First-principles data

Task: estimate the mBJ result for AsCa4Cs4PSb2 [No. 107] (remark: doubtful).
Answer: average electron effective mass 0.84 m_e

Task: estimate the r²SCAN result for P-site S (4-fold site) in Ca2GaP3Pt7 [No. 22] (site fraction 1/12).
Answer: DOS within ~0.4 eV of E_F 0.300 states/eV per atom

Q: What does r²SCAN give for the neutral In vacancy (site 2 of 3) in In5ScZr4 [No. 123] (pure-element reservoirs, 40-atom supercell)?
A: The ΔE_f is 2.5 eV.

Q: What does SevenNet-0 (machine-learned potential) give for O-site S (site 1 of 4) in O8Si3Zn2 [No. 12] (site fraction 1/24)?
A: The substitutional energy is 3.2 eV.

Q: What does optB88-vdW give for C5Hf6N2Ti [No. 8]?
A: The DOS within ~0.4 eV of E_F is 0.195 states/eV per atom.

Task: estimate the HSE result for Zn-site Li in Ga2Mg5Zn [No. 194] (site fraction 1/6) (remark: doubtful).
Answer: substitutional energy 0.0 eV

Task: estimate the mBEEF result for Co3CrTa2 [No. 166].
Answer: DOS within ~0.4 eV of E_F 1.117 states/eV per atom

Task: estimate the r2SCAN+D3(BJ) result for the Al2CS(110) surface [No. 122] (10.6 Å thick film).
Answer: conduction band minimum below the vacuum level 3.6 eV

Task: estimate the r2SCAN+rVV10 result for MgY3Ir2 [P4/mmm].
Answer: V/N 22 Å^3/atom

Task: estimate the r2SCAN+SOC result for the (10-10) surface of Zr6CuAs2 [P-62m] (6.4 Å film) (remark: doubtful: it includes the strain energy of another functional's geometry).
Answer: surface energy γ 1.8 J/m²

Q: What does r²SCAN give for Pt-site Rh in Cr3Si-type Nb3Pt (site fraction 1/8)?
A: The substitutional energy is 0.5 eV.

Q: What does PBEsol+DMFT give for the (111) surface of Hf2Co6B [Fm-3m] (4.3 Å film)?
A: The largest long-lived d-shell local moment in the paramagnetic state is 0.592 Bohr magnetons, the highest instantaneous on-site magnetic moment of the d electrons is 1.492 Bohr magnetons and the quasiparticle mass renormalisation is 1.992.

Task: estimate the HSE result for GePRu2Y [No. 107].
Answer: DOS within ~0.4 eV of E_F 0.277 states/eV per atom

Q: What does r2SCAN+rVV10 give for the InMoO4(010) surface [No. 65] (10.2 Å thick film)?
A: The vacuum work function is 4.8 eV.

Q: What does GGA-PBEsol give for Pt-site Sc in half-Heusler GePtTi (site fraction 1/8)?
A: The net μ_spin per cell is 3 Bohr magnetons and the largest single-site spin moment (m_max) is 0.482 Bohr magnetons.

Task: estimate the DFT-LDA result for Ba2CaFeO6 [No. 225] (remark: doubtful: it includes the strain energy of another functional's geometry).
Answer: ΔH_f -2.7 eV/atom